Task: estimate the Boltzmann equation in r²SCAN+rVV10 result for Cs3SrBr5 in C2/c (temperature: 300).
Answer: mean ratio of phonon line width to phonon frequency at 300 K (DFT-BTE, r2SCAN) 9.0 %

Q: What does Boltzmann equation in r²SCAN give for triclinic Cs1 Sn2 Te6 Tl1 in P1, no. 1 (temperature: 300)?
A: The mean ratio of phonon line width to phonon frequency at 300 K (DFT-BTE, r2SCAN) is 8.4 %.